Within DFT (r2SCAN), LiLaGe2 [Pnma] is found to have a near-Fermi-level density of states (DOS, window half-width ≈ 0.4 eV) of 0.253 states/eV per atom.
Ir substituting for Pt in A15 Mo3Pt [Pm-3n] (12.5% Ir) was studied in SOGGA (remark: doubtful), where its near-Fermi-level density of states (DOS, window half-width ≈ 0.4 eV) equals 0.996 states/eV per atom.
Within r²SCAN+D4, a neutral Zn interstitial in CdZnIn4O8 [C2/m] (28-atom cell, from the pure elements) is found to have an energy of formation of 1.96 eV.
Ni substituting for Mn in MnB [I41/amd] (1 in 16) was studied in r²SCAN+rVV10 (remark: doubtful: it includes the strain energy of another functional's geometry), where its substitution energy equals 0.76 eV.
Within PBEsol+DMFT, a neutral boron-on-manganese antisite defect (8-fold site) in Mn5BGe3 [P63/mcm, #193] (calculated in a cell of 36 atoms) is found to have a long-time d-shell moment in the paramagnet (maximum over sites) of 2.460 μ_B and a max. d-shell μ_inst of 2.930 μ_B.
A neutral silicon-on-tin antisite defect in SnGe10Si [P3m1, #156] (calculated in a cell of 48 atoms) was studied in DFT (r2SCAN), where its computed energy gap between occupied and unoccupied states equals 0.000 eV.
the lithium uranium nitride LiUN2 [I41/amd, #141] was studied in TASK, where its magnetic moment equals 0.25 μB/atom.
Within DFT (PBEsol), the (110) surface plane of rubidium telluride Rb2Te5 [C2/m, #12] (6.7 Å slab) is found to have an ionization potential (IP) of 3.89 eV.
Within AM05, GeSi7C7Sn [P3m1, #156] is found to have a near-Fermi-level density of states (DOS, window half-width ≈ 0.4 eV) of 0.134 states/eV per atom.
Within r²SCAN+D3(BJ)-ATM, an atomically thin sheet of InLiI4O12 is found to have an electron affinity (EA) of 3.48 eV.
The (110) surface plane of Y5Zn intermetallic [P4/mmm, #123] (7.5 Å slab) was studied in DFT (PBEsol), where its computed energy band gap equals 0.00 eV.
A germanium atom occupying a silicon lattice site in La4Si2Sb [I-42d, #122] (sublattice concentration 1/8) was studied in DFT (r2SCAN), where its substitution energy equals -0.48 eV.
Within DFT (r2SCAN), Co4Ca2Ge3P [P4mm, #99] is found to have a near-Fermi-level density of states (DOS, window half-width ≈ 0.4 eV) of 0.488 states/eV per atom, a spin polarization near the Fermi level of 14.13 % and a maximum site-projected spin moment of 0.546 μ_B.
Within DFT (PBEsol), ordered SrPb2Te1.5Se1.5 [C2/m, #12] is found to have a cell volume per atom of 31.7 Å³/atom.
Cd substituting for Au in Mg2AuAg [Fm-3m] (1 in 16) was studied in DFT (PBEsol) (remark: doubtful), where its substitution energy equals 1.10 eV.
The (100) surface plane of cesium zinc tin telluride Cs2ZnSnTe4 [I-42m, #121] (13.5 Å slab) was studied in hybrid DFT (HSE06), where its electron affinity (EA) equals 3.65 eV.
A manganese atom occupying a mercury lattice site in stannite SnHgCu2Te4 (sublattice concentration 1/4) was studied in DFT (LDA) (remark: doubtful: it includes the strain energy of another functional's geometry), where its substitution energy equals 0.58 eV.
TaPd9InGa [I4/mmm] was studied in MACE-MPA-0 (machine-learned potential), where its shear modulus (VRH average) equals 67.97 GPa, its VRH Young's modulus equals 179.4 GPa, its C11 equals 269.6 GPa, its C12 equals 98.22 GPa, its C13 equals 134.3 GPa and its C33 equals 220.4 GPa.
Within DFT (r2SCAN), the (001) surface plane of sodium molybdenum fluoride NaMoF6 [Fm-3m, #225] (4.2 Å slab) is found to have a magnetic moment of 0.12 μB/atom.
Within hybrid DFT (HSE06), Ti3GeO8 [P-4m2, #115] is found to have a computed largest spacing between adjacent energy levels near the Fermi level of 3.594 eV and a computed energy gap between occupied and unoccupied states of 3.594 eV.
Within hybrid DFT (HSE06), Pb3Mg2S3Se2 [R3m, #160] is found to have a heat of formation of -0.89 eV atom⁻¹.
A boron atom occupying a carbon lattice site in rubidium copper carbide RbCuC2 [P42/mmc, #131] (sublattice concentration 1/16) was studied in hybrid DFT (HSE06) (remark: doubtful), where its computed largest spacing between adjacent energy levels near the Fermi level equals 1.801 eV and its computed energy gap between occupied and unoccupied states equals 0.000 eV.
Within DFT (r2SCAN), AgScSrSSe2 [Cmcm, #63] is found to have a computed largest spacing between adjacent energy levels near the Fermi level of 1.338 eV and a computed energy gap between occupied and unoccupied states of 1.338 eV.
A neutral copper-on-silver antisite defect in AgCu4In intermetallic [F-43m, #216] (pure-element reservoirs, 24-atom supercell) was studied in DFT (PBEsol), where its energy of formation equals 0.36 eV.